{"formula": "WTi3O8", "sg": "C2/m, monoclinic", "case": "(001) biaxial strain, ε = +2%", "xc": "HSE06", "largest on-site spin moment [Bohr magnetons]": 1.091}
{"formula": "PdNiSi2", "sg": "Pmc21, orthorhombic", "xc": "MACE-MPA-0 (machine-learned potential)", "atomic volume [Å³/atom]": 13.4}
{"formula": "Sn2Ge5Si", "sg": "Pm, monoclinic", "case": "uniaxial strain ε = +4.5% along [100]", "xc": "PET-OMAD-S (machine-learned potential)", "E_strain [meV atom⁻¹]": 12.07, "axial stress under uniaxial loading (tensile positive) [GPa]": 3.409}
{"formula": "rutile VO2", "case": "(001) biaxial strain, ε = -2.4%", "xc": "PBE", "average DOS within approximately ±0.2 eV of the Fermi level [states/eV per atom]": 0.547, "degree of spin polarisation around EF [%]": 99.25, "largest on-site spin moment [Bohr magnetons]": 0.828, "E_strain [meV atom⁻¹]": 15.79, "average in-plane stress (tensile positive) [GPa]": -10.67}
{"formula": "InAl5N5Sb", "sg": "P3m1, trigonal", "xc": "r2SCAN", "atomic volume [Å³/atom]": 13.9}
{"formula": "HfZrTiSiO8", "sg": "P2, monoclinic", "case": "(100) biaxial strain, ε∥ = +2%, ε⊥ = 0", "xc": "PBEsol", "remark": "doubtful", "electron effective mass m* [m_e]": 1.12}
{"formula": "LaYAl2O6", "sg": "P4/mmm, tetragonal", "xc": "SevenNet-l3i5 (machine-learned potential)", "lowest zone-center optical phonon frequency (negative if imaginary) [cm^-1]": -77.66}
{"formula": "BaTaNb2O6", "sg": "Cm, monoclinic", "xc": "MS2", "theoretical bandgap [eV]": 0.00}